Calculated properties

r2SCAN+rVV10 gives Bi3IrRh2Zr3 (P3m1) a cell volume per atom of 21.8 Å³ per atom. r2SCAN predicts that cubic perovskite PaKO3 has a cell volume per atom of 16.5 Å³ per atom.